DFT results

We ran r2SCAN+rVV10 on the cesium gadolinium zinc selenide CsGdZnSe3 (Cmcm, orthorhombic) and found that its enthalpy of formation is -1.64 eV/atom.

We ran DFT-PBE on CeFe5P3 (Cmcm) and found that its enthalpy of formation is -0.71 eV/atom.

When Mg2SiO4 (Fddd, orthorhombic) is calculated with r2SCAN+U, the enthalpy of formation is -3.07 eV/atom. Measurements on Mg2SiO4 (forsterite, Pnma) find a formation enthalpy of -519.8 kcal/mol.

We ran r2SCAN+U on the sodium cobalt chloride Na3CoCl6 (R-3, rhombohedral) and found that its enthalpy of formation is -1.50 eV/atom.

When the vanadium hydride V2H (P4_2/mmc, tetragonal) is calculated with DFT-r2SCAN, the enthalpy of formation is -0.08 eV/atom.

When the sodium nickel oxide Na2NiO2 (Immm, orthorhombic) (spin polarization neglected) is calculated with DFT-r2SCAN, the enthalpy of formation is -1.38 eV/atom.

We ran DFT-r2SCAN on the strontium cobalt phosphide SrCo5P3 (Cmcm, orthorhombic) and found that its enthalpy of formation is -0.60 eV/atom.

We ran DFT-r2SCAN on the cesium copper fluoride CsCu2F7 (P4/mmm, tetragonal) and found that its enthalpy of formation is -1.97 eV/atom.

When BaGeF6 (R-3m, rhombohedral) is calculated with DFT-PBE, the enthalpy of formation is -2.90 eV/atom.

We ran DFT-PBE on SrSi2O2N2 (Cmc2_1, orthorhombic) and found that its enthalpy of formation is -2.01 eV/atom.

We ran DFT-r2SCAN on Sr2Mn2O5 (Pbam) and found that its enthalpy of formation is -2.64 eV/atom.

We ran r2SCAN+U on Mn9O8Br2 (P-4m2, tetragonal) and found that its enthalpy of formation is -1.81 eV/atom.

When La2OC2N4 (C2/m, monoclinic) is calculated with DFT-r2SCAN, the enthalpy of formation is -1.40 eV/atom.

We ran DFT-r2SCAN on the indium tantalum selenide InTaSe2 (P-6m2, hexagonal) and found that its enthalpy of formation is -0.75 eV/atom.

When Be3Sc2O3(BO3)2 (R3) is calculated with DFT-r2SCAN, the enthalpy of formation is -3.03 eV/atom.

We ran r2SCAN+rVV10 on the potassium tantalum manganese arsenide K3TaMn2As4 (Cm, monoclinic) and found that its enthalpy of formation is -0.56 eV/atom.